Q: What does r²SCAN give for Ba2YNbO6 in Fm-3m (+1.6% biaxial strain in the (001) plane) (remark: doubtful)?
A: The electron effective mass is 0.74 m_0.

Q: What does r2SCAN+D3(BJ) give for C6H7N3O3 in P21/c (+1.6% biaxial strain in the (001) plane) (remark: doubtful)?
A: The electron effective mass is 5.20 m_0.

Task: estimate the GGA-PBEsol result for CsLuCl2Br2 in R3m (under 1 GPa pressure) (remark: doubtful).
Answer: electron effective mass 1.40 m_0

Task: estimate the r2SCAN+rVV10 result for Na2SrBe2F8 in R-3m (under +3.6% shear between [11-20] and [1-100]).
Answer: electron effective mass 0.56 m_0

Q: What does r²SCAN give for CsScS2 in P6_3/mmc (under 1 GPa pressure)?
A: The electron effective mass is 0.56 m_0.

Task: estimate the MS1 result for C5H6N2O5 in P-1 (under 3 GPa pressure).
Answer: electron effective mass 3.38 m_0

Q: What does r2SCAN+rVV10 give for InGaAl5P7 in R3m ((0001) biaxial strain, ε = +2%)?
A: The electron effective mass is 0.35 m_0.

Task: estimate the GGA-PBEsol result for SnGe2O6 in P-31m.
Answer: electron effective mass 0.19 m_0

Task: estimate the LDA result for ZnAl2SnN4 in Pm.
Answer: electron effective mass 0.21 m_0

Q: What does optB88-vdW give for ordered Al0.6In0.4As0.4Sb0.6 in Cm?
A: The electron effective mass is 0.05 m_0.

Q: What does r²SCAN give for ordered Mg0.5Zn0.375Cd0.125Se in C2 (+4.5% [001] uniaxial strain, lateral dimensions fixed)?
A: The electron effective mass is 0.17 m_0.

Task: estimate the rMS-RPBEl result for ordered CsAl0.5Ga0.5C2O6 in P-1 (remark: doubtful).
Answer: electron effective mass 1.31 m_0

Q: What does r²SCAN give for Zr3Si5C8 in P3m1?
A: The electron effective mass is 0.87 m_0.

Q: What does r²SCAN give for BaBi2HfO6 in R3?
A: The electron effective mass is 0.89 m_0.

Task: estimate the GGA-PBEsol result for ZrGe4SiN8 in I-4.
Answer: electron effective mass 0.27 m_0

Task: estimate the rVV10 result for C10H8Cl2CuI2N2 in P-1 (remark: doubtful: the result may have an error that comes from the set-up or the analysis).
Answer: electron effective mass 4.58 m_0

Task: estimate the r²SCAN result for cubic perovskite SrSiO3 ((001) biaxial strain, ε = -1.5%).
Answer: electron effective mass 0.34 m_0

Task: estimate the GGA-PBEsol result for Pb2LiCuS2F2 in P-4m2 (-3.6% biaxial strain in the (001) plane, other dimensions held) (remark: doubtful).
Answer: electron effective mass 0.47 m_0

Q: What does MVS give for K2InBr4Cl in I4mm?
A: The electron effective mass is 0.59 m_0.

Task: estimate the r²SCAN result for ordered AlP0.125As0.5Sb0.375 in R3m.
Answer: electron effective mass 0.35 m_0

Q: What does GGA-PBEsol give for Ga5ScN6 in Pmm2?
A: The electron effective mass is 0.22 m_0.

Task: estimate the rSCAN result for PbSnS2 in Amm2.
Answer: electron effective mass 0.22 m_0

Q: What does r2SCAN+D3(BJ) give for C9H8BrNO2 in P-1 (under 4 GPa pressure) (remark: doubtful: the cell isn't fully relaxed)?
A: The electron effective mass is 4.66 m_0.

Task: estimate the HSE result for Al2SSe2 in Cc (+0.5% uniaxial strain along [001]).
Answer: electron effective mass 0.26 m_0